Simulation summary

Calculations on the point defect C_Ga in zincblende GaAs (No. 216) (net charge -1 per defect, number density 1 x 10^20/cm^3, scattering by free charge carriers excluded) with PBEsol (partly with r²SCAN force constants) + T-matrix and Boltzmann transport (remark: the same calculation in r2SCAN missed its lab check on dopants that give free carriers; the defect's scattering is probably a little low; from a small supercell, whose images affect the defect strongly; the force constants are rough) yield a reduction of the lattice thermal conductivity at 300 K of 36 % and an added thermal resistivity at 300 K of 16 m K/kW.

Calculations on the point defect F_C in 4H-SiC (No. 186) (4H stacking, hexagonal C position, Q = -1, F relaxed off-centre, free-carrier scattering not included, N_def = 1·10²⁰ cm⁻³, orientation-averaged) with r²SCAN + T-matrix and Boltzmann transport (remark: this method missed its lab check on dopants that give free carriers; the defect's scattering is probably a little low) yield a reduction of the lattice thermal conductivity at 300 K of 61 % and an added thermal resistivity at 300 K of 3.7 m K/kW.

With r²SCAN + T-matrix and Boltzmann transport, we obtain for Ge on Al's site in zinc-blende AlAs (F-43m) (charge +1, no free-carrier scattering, 1e20 defects/cm³) (remark: this method missed its lab check on dopants that give free carriers; the defect's scattering is probably a little low) a reduction of the lattice thermal conductivity at 300 K of 41 % and an added thermal resistivity at 300 K of 6.9 m K/kW.

With r²SCAN + T-matrix and Boltzmann transport, we obtain for the point defect Niᵢ in wurtzite AlN (No. 186) (charge state +2, 2 unpaired electrons, free-carrier scattering neglected, defect concentration 1 × 10²⁰ cm⁻³, directionally averaged) (remark: this method missed its lab check on dopants that give free carriers; the defect's scattering is probably a little low; leaves out scattering by the defect's spin or reorientation) a reduction of the lattice thermal conductivity at 300 K of 55 % and an added thermal resistivity at 300 K of 3.6 m K/kW.

With PBEsol (partly with r²SCAN force constants) + T-matrix and Boltzmann transport, we obtain for the point defect F_P in zincblende GaP (No. 216) (charge state 0, off-center F resembling a vacancy-interstitial pair, defect density 1e20 cm⁻³) (remark: the same calculation in r2SCAN missed its lab check; rough, as an atom is too loosely held to be harmonic) a reduction of the lattice thermal conductivity at 300 K of 70 % and an added thermal resistivity at 300 K of 24 m K/kW.

Calculations on the point defect Se_P in zincblende InP (net charge +1 per defect, number density 1 x 10^20/cm^3, scattering by free charge carriers excluded) with r²SCAN + T-matrix and Boltzmann transport (remark: this method missed its lab check on dopants that give free carriers; the defect's scattering is probably a little low) yield a reduction of the lattice thermal conductivity at 300 K of 47 % and an added thermal resistivity at 300 K of 14 m K/kW.

With r²SCAN + T-matrix and Boltzmann transport, we obtain for interstitial Zn in beta-Si3N4 (P63/m) (charge +2, no free-carrier scattering, 1e20 defects/cm³, averaged over directions) (remark: this method missed its lab check on dopants that give free carriers; the defect's scattering is probably a little low; this method makes the pure crystal's conductivity far too high; a defect's relative effect may be much too large; rough, as an atom is too loosely held to be harmonic) a reduction of the lattice thermal conductivity at 300 K of 36 %.

With HSE06 (partly with r²SCAN force constants) + T-matrix and Boltzmann transport, we obtain for As on B's site in BN (F-43m) (neutral, 1e20 defects/cm³) (remark: the same calculation in r2SCAN missed its lab check; from a small supercell, whose images affect the defect strongly) a reduction of the lattice thermal conductivity at 300 K of 69 % and an added thermal resistivity at 300 K of 2.5 m K/kW.

With PBEsol (partly with r²SCAN force constants) + T-matrix and Boltzmann transport, we obtain for the point defect Mo_Ga in α-GaN (direction-averaged, q = +3, n_def = 1e20 cm⁻³, carrier-phonon scattering not included) (remark: the same calculation in r2SCAN missed its lab check on dopants that give free carriers; the defect's scattering is probably a little low; from a small supercell, whose images affect the defect strongly) a reduction of the lattice thermal conductivity at 300 K of 48 % and an added thermal resistivity at 300 K of 4.1 m K/kW.

With PBEsol (partly with r²SCAN force constants) + T-matrix and Boltzmann transport, we obtain for the point defect Cuᵢ in α-Al₂O₃ (direction-averaged, q = +1, n_def = 1e20 cm⁻³, carrier-phonon scattering not included) (remark: the same calculation in r2SCAN missed its lab check on dopants that give free carriers; the defect's scattering is probably a little low; rough, as an atom is too loosely held to be harmonic) a reduction of the lattice thermal conductivity at 300 K of 21 % and an added thermal resistivity at 300 K of 7.2 m K/kW.

With HSE06 (partly with r²SCAN force constants) + T-matrix and Boltzmann transport, we obtain for a vacancy on O's site in ZnInGaO₄ (No. 160) (ordered structure, O site coordinated by 3 Ga and 1 Zn, neutral charge state, defect concentration 1×10²⁰ cm⁻³, directionally averaged) (remark: the same calculation in r2SCAN missed its lab check; the real, disordered material conducts heat much less well; probably a little high, from the phonon mesh; a lower structure may have been missed; this charge state may not be the stable one) a reduction of the lattice thermal conductivity at 300 K of 15 % and an added thermal resistivity at 300 K of 6.9 m K/kW.

Calculations on a vacancy on B's site in c-BP (net charge -3 per defect, number density 1 x 10^20/cm^3, scattering by free charge carriers excluded) with r²SCAN + T-matrix and Boltzmann transport (remark: this method missed its lab check on dopants that give free carriers; a lower structure may have been missed; this charge state may not be the stable one) yield a reduction of the lattice thermal conductivity at 300 K of 65 % and an added thermal resistivity at 300 K of 3.9 m K/kW.

Calculations on Hf on Ge's site in diamond-cubic Ge (Fd-3m) (neutral, Hf relaxed off the site, like an interstitial beside a vacancy, 1e20 defects/cm³) with r²SCAN + T-matrix and Boltzmann transport (remark: this method missed its lab check; rough, as its electronic state depends on the k-points) yield a reduction of the lattice thermal conductivity at 300 K of 72 % and an added thermal resistivity at 300 K of 42 m K/kW.

With r²SCAN + T-matrix and Boltzmann transport, we obtain for B on Zn's site in zinc-blende ZnSe (F-43m) (charge +1, no free-carrier scattering, 1e20 defects/cm³) (remark: this method missed its lab check on dopants that give free carriers; the defect's scattering is probably a little low) a reduction of the lattice thermal conductivity at 300 K of 21 % and an added thermal resistivity at 300 K of 15 m K/kW.

With HSE06 (partly with r²SCAN force constants) + T-matrix and Boltzmann transport, we obtain for the point defect Feᵢ in bixbyite In₂O₃ (No. 206) (defect density 1e20 cm-3, +3 charge state, 5 unpaired spins, electron-phonon scattering not included) (remark: the same calculation in r2SCAN missed its lab check on dopants that give free carriers; the defect's scattering is probably a little low; leaves out scattering by the defect's spin or reorientation) a reduction of the lattice thermal conductivity at 300 K of 46 % and an added thermal resistivity at 300 K of 67 m K/kW.

Calculations on the point defect Sn_In in w-InN (direction-averaged, q = +1, n_def = 1e20 cm⁻³, carrier-phonon scattering not included) with PBEsol (partly with r²SCAN force constants) + T-matrix and Boltzmann transport (remark: the same calculation in r2SCAN missed its lab check on dopants that give free carriers; the defect's scattering is probably a little low; the host's gap nearly or wholly closes in this functional) yield a reduction of the lattice thermal conductivity at 300 K of 16 % and an added thermal resistivity at 300 K of 1.7 m K/kW.